Calculated properties

[PBEsol] In2AgRbBr8 (space group P-1, No. 2) (remark: doubtful: the cell and its end members may not have kept one structure): energy of mixing from RbInBr4 and AgInBr4 in the P21/c structure = 10.17 meV/atom